1. C5FeO5 (space group C2/c), P = 2 GPa: r²SCAN+D3(BJ) (remark: doubtful) hole eff. mass (directional harmonic avg.) 5.436 m_0
2. Hf2Sn3S10 (space group P-3m1): r²SCAN+D3(BJ) hole eff. mass (directional harmonic avg.) 1.031 m_0
3. K2ScInO4 (space group P-6m2), -1% biaxial strain in the (0001) plane: PBEsol hole eff. mass (directional harmonic avg.) 1.224 m_0, E_strain 2.510 meV/atom, mean in-plane stress σ∥ (positive = tensile) -2.648 GPa
4. Ba2CdGe2O7 (space group P-421m): PBEsol hole eff. mass (directional harmonic avg.) 2.892 m_0
5. Cu2Ga2Se2TeS (space group P1): r²SCAN hole eff. mass (directional harmonic avg.) 0.261 m_0
6. carbon ditelluride (space group Pbcn), under biaxial strain of -0.8% in the (001) plane: rVV10 hole eff. mass (directional harmonic avg.) 0.275 m_0, E_strain 0.250 meV/atom, mean in-plane stress σ∥ (positive = tensile) -0.150 GPa
7. As2SeTe2 (space group R-3m): OFR2 hole eff. mass (directional harmonic avg.) 0.272 m_0
8. Zn4P6N12S (space group I-43m), uniaxial [111] strain of -4.5%: PBEsol (remark: doubtful) hole eff. mass (directional harmonic avg.) 1.736 m_0
9. K6Fe2O5 (space group Cm), uniaxial [001] strain of -0.8%: PBEsol (remark: doubtful) hole eff. mass (directional harmonic avg.) 7.139 m_0
10. Ti3Pt3Ge2Si (space group Imm2): PBEsol hole eff. mass (directional harmonic avg.) 0.685 m_0
11. BaSiTe3 (space group C2/m): GLLB-SC hole eff. mass (directional harmonic avg.) 0.525 m_0
12. C3H12AlN (space group R3m): r²SCAN+D3(BJ)-ATM (remark: doubtful) hole eff. mass (directional harmonic avg.) 3.559 m_0
13. C4H12F4O2Se2Sn2 (space group P-1): rVV10 hole eff. mass (directional harmonic avg.) 2.596 m_0
14. Hf2Pt2GaBi (space group P-4m2): PBEsol hole eff. mass (directional harmonic avg.) 0.419 m_0, G_VRH 59.43 GPa, Young's modulus E in the Hill approximation 157.2 GPa, elastic constant C11 235.6 GPa, elastic constant C12 91.17 GPa
15. B5PAs3Sb (space group R3m), under biaxial strain of -0.5% in the (0001) plane: GFN1-xTB (tight binding) hole eff. mass (directional harmonic avg.) 0.213 m_0
16. Ta4Fe2NiPdSn4 (space group I-4): r²SCAN+rVV10 hole eff. mass (directional harmonic avg.) 1.292 m_0
17. BaAg2HfTeS2Se (space group P1): HSE06 (remark: doubtful) hole eff. mass (directional harmonic avg.) 0.684 m_0
18. Mg5HgS4Se2 (space group P3m1), under biaxial strain of -1.5% in the (11-20) plane: PBEsol hole eff. mass (directional harmonic avg.) 0.450 m_0, 50th-percentile optical transition energy 5.991 eV, E_strain 2.260 meV/atom, mean in-plane stress σ∥ (positive = tensile) -0.947 GPa
19. InSbF6 (space group C2/m), -3% uniaxial strain along [100]: LDA hole eff. mass (directional harmonic avg.) 1.112 m_0
20. GeH3BCl5PPb (space group P21/m), at 1 GPa: LDA (remark: doubtful) hole eff. mass (directional harmonic avg.) 2.309 m_0
21. C3H9ClSn (space group P21/m), at 2 GPa: r²SCAN+D3(BJ) (remark: doubtful) hole eff. mass (directional harmonic avg.) 2.233 m_0
22. Cu2InGaS4 (space group I-42m), at 6 GPa: PBEsol hole eff. mass (directional harmonic avg.) 0.272 m_0
23. Rb2LaInO4 (space group P2/m): PBEsol hole eff. mass (directional harmonic avg.) 1.417 m_0, G_VRH 37.75 GPa, Young's modulus E in the Hill approximation 97.76 GPa, Hill-averaged Poisson ratio 0.295, speed of sound (longitudinal, polycrystalline) 4.710 km/s
24. SrMoS4 (space group I41/amd), (001) biaxial strain, ε∥ = +4.5%, ε⊥ = 0: r²SCAN hole eff. mass (directional harmonic avg.) 2.196 m_0, E_strain 16.45 meV/atom, mean in-plane stress σ∥ (positive = tensile) 1.793 GPa